{"formula": "amorphous ternary oxide containing gallium and zinc in a mole ratio of 1 to 1", "case": "O atom (bonded to 2 Ga and 1 Zn; 3.40 Å from the defect) at interstitial H (charge +1; as a hydroxyl; nearest metals Ga at 2.4 Å, Zn at 2.6 Å, Ga at 2.7 Å, Zn at 2.9 Å and Ga at 3.1 Å)", "xc": "HSE06 on r2SCAN geometries", "remark": "such values missed their lab check; a learned potential made the glass", "¹⁷O quadrupolar coupling constant C_Q [MHz]": 5.60}
{"formula": "reaction 5 MoOCl4(g) + 8 SiH3N(CH3)2(g) → Mo5Si3(s) + 5 SiCl4(g) + 3 CH3NCH2(g) + 5 HCN(g) + 5 CO(g) + 26 H2(g)", "xc": "ωB97M-V with measured sublimation enthalpies and rev-vdW-DF2's formation energy of the solid", "remark": "this method missed its lab check", "298 K reaction enthalpy [eV]": -4.21}